DFT results

compound & symmetry & functional & result \\
\hline
Cs2Zn3S4 & Ibam & r²SCAN+rVV10 & one-dimensional rms displacement of Cs atoms at 298 K 0.133 Å; one-dimensional rms displacement of Zn atoms at 298 K 0.112 Å; one-dimensional rms displacement of S atoms at 298 K 0.107 Å \\
La3YO6 & Ia-3 & r2SCAN & one-dimensional rms displacement of La atoms at 298 K 0.070 Å; one-dimensional rms displacement of Y atoms at 298 K 0.071 Å; one-dimensional rms displacement of O atoms at 298 K 0.086 Å \\